First-principles data

* RhBiI6 (C2), -1.5% uniaxial strain along [100]: r2SCANh computed E_g 1.82 eV
* Sn2PtSe6 (P-31m): DD-RSH-CAM computed E_g 1.52 eV
* magnesium germanium diphosphide (MgGeP2) (P-4m2): HISS+SOC computed E_g 1.34 eV [expt.: MgGeP2 (sphalerite, F-43m): band gap 2.0 eV]
* Ga2Al2PBi3 (R3m), on the lattice of Ga2Al2PSb3: HSE12s computed E_g 0.00 eV
* HfBa6O8 (Fm-3m): revPBE0+SOC computed E_g 4.66 eV
* Na2SrSiO4 (I-42m): HSE06 computed E_g 5.59 eV
* pyrophyllite dehydroxylate (Al2Si4O11), +2.25% biaxial strain in the (001) plane, other dimensions held: DD-PBE0 computed E_g 8.52 eV
* InNi2PdCo (P3m1): r²SCAN computed E_g 0.00 eV
* Ir2NbCd (P4/mmm): HSE06 computed E_g 0.00 eV
* AlTa2 (I4/mmm): HSE06 computed E_g 0.00 eV [expt.: AlTa2 (P42/mnm): band gap 0 eV (metallic, no gap)]
* VTaO4 (F222): HISS (remark: not the ground state; doubtful) computed E_g 2.81 eV
* ordered In0.2Al0.8As0.2P0.2Sb0.6 (Cm): HSE06 computed E_g 1.41 eV